[r2SCAN] Ti at the Σ11 (332)[1-10] symmetric tilt grain boundary in bcc Mo, one solute atom per 0.93 nm² (remark: not checked against measurements): solute energy at the fracture surface, left in place after cleavage, relative to substitutional solution in bulk Mo (negative = segregates) = 0.05 eV